Comparing methods with experiment: density

LiCaAlF6 (P-31c): calculated: GGA-PBEsol 2.989 g/cm³; HSE 2.96 g/cm³; r²SCAN 3 g/cm³ | measured: 2.95 g/cm³ (colquiriite, calculated from X-ray cell)
hexagonal CsCdCl3 (P63/mmc): calculated: r²SCAN+rVV10 4.04 g/cm³ | measured: 3.96 g/cm³ (single crystal, measured density)
tetragonal PbSnF4 (P4/nmm): calculated: GGA-PBE 6.16 g/cm³; HSE 6.44 g/cm³ | measured: 6.57 g/cm³ (tetragonal, X-ray density)
MgSO3·6H2O (R3): calculated: r²SCAN+rVV10 1.78 g/cm³ | measured: 1.725 g/cm³ (hexagonal); 1.72 g/cm³; 1.723 g/cm³ (hexagonal, calculated from X-ray cell)
Ag7AsS6 (P213): calculated: r²SCAN 5.85 g/cm³ | measured: 5.96 g/cm³ (billingsleyite)
LaTe2 (P4/nmm): calculated: GGA-PBE 6.76 g/cm³; r²SCAN+rVV10 6.86 g/cm³; r²SCAN 6.74 g/cm³ | measured: 6.82 g/cm³ (Fe2As structure)
Bi2Se3 (R-3m): calculated: LDA 8 g/cm³; r²SCAN 7.871 g/cm³; HSE06+D3 7.98 g/cm³ | measured: 7.4 g/cm³ (trigonal); 7.5 g/cm³ (hexagonal, 298 K); 7.51 g/cm³ (298 K)
B2 NiAl: calculated: GGA-PBE 5.876 g/cm³; r²SCAN 6.063 g/cm³; LDA 6.229 g/cm³ | measured: 5.86 g/cm³; 5.9 g/cm³ (298 K); 5.96 g/cm³ (B2)